Simulation summary

Crystal	Space group	System	Method	Share of the heat-carrying phonons' scattering that is by four-phonon collisions at 300 K by the Boltzmann equation in r2SCAN [%]	Free path beyond which half of the heat is carried at 300 K by the Boltzmann equation in r2SCAN [nm]
CeHfSbO₆	#163	temperature: 300	r2SCAN meta-GGA	4.1	41.7
B₅As₄P	#119	temperature: 300	r2SCAN meta-GGA	9.7	581.1
rhenium fluoride ReF₄	#139	temperature: 300	r2SCAN+rVV10	12.7	14.5
Gd₂O₂Te	#139	temperature: 300	r2SCAN meta-GGA	10.1	6.4
Na6Ni3Si34	R-3m	temperature: 300	r2SCAN meta-GGA	14.6	91.7
cobalt sulfide CoS	#186	temperature: 300	r2SCAN meta-GGA	20.0	217.4
CrSi2O5	Pnma	temperature: 300	r2SCAN meta-GGA	26.8	7.8
ordered K₁.₅Na₀.₅MgSiO₄	#29	temperature: 300	r2SCAN+rVV10	28.0	0.8